Task: estimate the r2SCAN+D3(BJ) result for β-tin silicon.
Answer: electronic DOS in a window of about ±0.2 eV centered on the Fermi energy 0.334 states/eV per atom and mean magnitude of the group velocity on the Fermi surface 12.99 10⁵ m/s

Q: What does DFT-PBE give for W4Mo3 (space group C2/m) (+0.75% uniaxial strain along [001])?
A: The electronic DOS in a window of about ±0.2 eV centered on the Fermi energy is 0.533 states/eV per atom.

Task: estimate the SCAN result for NbTi$_{3}$Si$_{4}$ (niobium titanium silicide) (space group Pmmm, orthorhombic).
Answer: electronic DOS in a window of about ±0.2 eV centered on the Fermi energy 0.575 states/eV per atom

Task: estimate the WC result for intermetallic TaVW$_{2}$ (space group Pmmm, orthorhombic).
Answer: electronic DOS in a window of about ±0.2 eV centered on the Fermi energy 0.894 states/eV per atom and mean magnitude of the group velocity on the Fermi surface 5.021 10⁵ m/s

Task: estimate the DFT (r2SCAN) result for rutile-type ruthenium(IV) oxide (+2.4% biaxial (001) strain at constant perpendicular cell length).
Answer: electronic DOS in a window of about ±0.2 eV centered on the Fermi energy 0.544 states/eV per atom

Task: estimate the DFT-PBEsol result for intermetallic In$_{2}$Cu (space group Fm$\bar{3}$m, cubic) (+1.6% strain along the [001] axis, no transverse cell relaxation).
Answer: electronic DOS in a window of about ±0.2 eV centered on the Fermi energy 0.344 states/eV per atom, mean magnitude of the group velocity on the Fermi surface 12.62 10⁵ m/s, energy relative to the unstrained structure 2.009 meV per atom and longitudinal stress in uniaxial tension (+) or compression (−) 1.911 GPa

Q: What does DFT-PBEsol give for Hf$_{2}$ZrMoN$_{4}$ (hafnium zirconium molybdenum nitride) (space group P3m1, trigonal) (shear strain of +1.2% between the [1$\bar{1}$00] and [0001] directions)?
A: The electronic DOS in a window of about ±0.2 eV centered on the Fermi energy is 0.396 states/eV per atom, the energy relative to the unstrained structure is 0.764 meV per atom and the tangential stress is 1.820 GPa.

Task: estimate the DFT-PBE result for ZrAl3-type Pd3In (space group I4/mmm) (started as I4/mmm (form 1)) (remark: doubtful).
Answer: electronic DOS in a window of about ±0.2 eV centered on the Fermi energy 0.351 states/eV per atom